First-principles data

Formula, Case, Method, Remark, Quadrupole coupling C_Q of ¹⁷O [MHz]
a-InGaZnO4 obtained at a quenching rate of 3 K ps⁻¹, "O atom (bonded to 2 In and 1 Ga at 1.83 to 2.12 Å), defect-free, quenched sample 5", HSE06 on r2SCAN geometries, such values missed their lab check; a learned potential made the glass, 4.16